{"formula": "one manganese atom on an unsupported 1H-phase NbS2 monolayer with one sulfur vacancy on the upper side", "case": "where it lands from above", "xc": "rev-vdW-DF2", "remark": "the same calculation in r2SCAN+rVV10 missed its lab check", "height above the mid-plane of the sheet [Å]": 2.06}
{"formula": "one Pt atom on substrate-free monolayer 1H-TaS2 with an isolated O_S point defect in the top S sublayer", "case": "at the transition state for passing through", "xc": "rev-vdW-DF2", "height above the mid-plane of the sheet [Å]": 0.82, "Q_B(Pt) [e]": -0.28, "Hirshfeld-partitioned spin magnetization on Pt [Bohr magnetons]": 0.00, "total magnetization [Bohr magnetons]": 0, "minimum Pt–S distance [Å]": 2.34, "minimum Pt–Ta distance [Å]": 2.49}
{"formula": "atomic oxygen (one atom) on a freestanding monolayer h-BN nanosheet with a single N-site vacancy", "case": "the relaxed defect's two sides differ, and one is called the upper, at the transition state for passing through", "xc": "r2SCAN+rVV10", "height above the sheet's mid-plane [Å]": 0.01, "Bader effective charge of O [e]": -1.73, "magnetic moment in the PAW sphere of O [μB]": 0.01, "distance d(O–B) from the guest O to the sheet's closest B [Å]": 1.46, "largest shift in position of a sheet atom [Å]": 0.43, "E_def(sheet) [eV]": 0.42}
{"formula": "isolated Ne atom on unsupported monolayer MoS2 (1H phase) with one upper-surface S vacancy", "case": "in its physisorption well on the upper side", "xc": "r2SCAN+rVV10", "height above the sheet's mid-plane [Å]": 3.63, "in-plane radial distance r from the defect center [Å]": 0.07, "Bader effective charge of Ne [e]": -0.02, "distance d(Ne–Mo) from the guest Ne to the sheet's closest Mo [Å]": 4.02, "distance d(Ne–S) from the guest Ne to the sheet's closest S [Å]": 3.63, "largest shift in position of a sheet atom [Å]": 0.01}
{"formula": "single Mo atom on S-deficient freestanding monolayer 1T-PtS2, one S atom removed from the top surface", "case": "at its deepest site", "xc": "r2SCAN+rVV10", "remark": "a lower state that displaces an atom of the sheet isn't counted", "height above the mid-plane of the sheet [Å]": 0.36, "Q_B(Mo) [e]": 1.35, "Hirshfeld-partitioned spin magnetization on Mo [Bohr magnetons]": 1.62, "total magnetization [Bohr magnetons]": 2, "minimum Mo–S distance [Å]": 2.40, "minimum Mo–Pt distance [Å]": 2.45}
{"formula": "free-standing monolayer 1T-PtSe2 with one Pt vacancy and one adsorbed Mn atom", "case": "where it lands from above", "xc": "r2SCAN+rVV10", "remark": "this method missed its lab check; the atom pulls one of the sheet's from its place", "height above the mid-plane of the sheet [Å]": 0.12}
{"formula": "one copper atom on an unsupported 1H-phase MoS2 monolayer with one sulfur vacancy on the upper side", "case": "where it lands from above", "xc": "r2SCAN+rVV10", "remark": "this method missed its lab check", "height above the mid-plane of the sheet [Å]": 1.81}
{"formula": "one Na atom on substrate-free monolayer 1H-TaS2 with an isolated O_S point defect in the top S sublayer", "case": "where it lands from above", "xc": "rev-vdW-DF2", "remark": "the same calculation in r2SCAN+rVV10 missed its lab check", "height above the mid-plane of the sheet [Å]": 3.12}
{"formula": "individual Ag atom on a free-standing 1H-WSe2 membrane with a defect cut from its upper face by removing one W and three Se atoms bonded to it", "case": "where it lands from above", "xc": "r2SCAN+rVV10", "remark": "this method missed its lab check", "height above the mid-plane of the sheet [Å]": 1.61}
{"formula": "Sn adatom on free-standing single-layer hexagonal BN with an SW defect", "case": "at the transition state for passing through", "xc": "r2SCAN+rVV10", "remark": "the atom heals the defect", "height above the mid-plane of the sheet [Å]": 0.53, "Q_B(Sn) [e]": 1.35, "Hirshfeld-partitioned spin magnetization on Sn [Bohr magnetons]": 0.06, "total magnetization [Bohr magnetons]": 0, "minimum Sn–N distance [Å]": 1.96, "minimum Sn–B distance [Å]": 2.42}
{"formula": "one chromium atom on an unsupported 1H-phase WS2 monolayer with one sulfur vacancy on the upper side", "case": "where it lands from above", "xc": "r2SCAN+rVV10", "remark": "this method missed its lab check", "height above the mid-plane of the sheet [Å]": 2.09}
{"formula": "single Sb atom on unsupported 1H-phase WSe2 monolayer with one W atom removed", "case": "where it lands from below", "xc": "r2SCAN+rVV10", "remark": "this method missed its lab check", "height above the mid-plane of the sheet [Å]": -2.74}
{"formula": "single Nb atom on a freestanding h-BN sheet, one layer thick, with one N atom removed", "case": "where it lands from above", "xc": "r2SCAN+rVV10", "remark": "this method missed its lab check", "height above the mid-plane of the sheet [Å]": 1.85}
{"formula": "h-BN monolayer, free-standing, with a 21.8° tilt grain boundary of 5- and 7-membered rings with like-atom N-N bonds, and one In atom", "case": "where it lands from below", "xc": "r2SCAN+rVV10", "remark": "this method missed its lab check", "height above the mid-plane of the sheet [Å]": -2.88}
{"formula": "single Zn atom on S-deficient freestanding monolayer 1T-HfS2, one S atom removed from the top surface", "case": "at the transition state for passing through", "xc": "r2SCAN+rVV10", "height above the mid-plane of the sheet [Å]": -0.34, "Q_B(Zn) [e]": -0.07, "Hirshfeld-partitioned spin magnetization on Zn [Bohr magnetons]": 0.00, "total magnetization [Bohr magnetons]": 0, "minimum Zn–S distance [Å]": 2.37, "minimum Zn–Hf distance [Å]": 2.53}
{"formula": "single Y atom on Se-deficient freestanding monolayer 1T-PtSe2, one Se atom removed from the top surface", "case": "where it lands from below", "xc": "r2SCAN+rVV10", "remark": "this method missed its lab check", "height above the mid-plane of the sheet [Å]": -1.84}